{"compound": "V4ZnC2As", "space_group": "P-6m2", "method": "DFT (r2SCAN)", "interband contribution to ε2 at 3 eV": 9.8, "interband contribution to ε2 at 5 eV": 14}